Calculated properties

Formula; Space group; Case; Theory; Average Pd 3d5/2 binding energy (core-hole method) [eV]; Span of 3d5/2 XPS binding energies over all palladium sites [eV]
Tl2Pd5Se6; P-3m1; element: Pd; r2SCAN, with a core hole; 336.22; 1.39